r2SCAN predicts that W impurity at the (11-23) symmetric tilt boundary with [1-100] tilt axis in hexagonal close-packed Ru (most favorable segregation site, 1 solute per 0.83 nm²) has a shortest W–Ru interatomic distance involving the solute of 2.65 Å, a Bader charge on the W solute atom of 0.87 e and a tungsten solute atomic volume from Voronoi analysis of 15.5 Å3.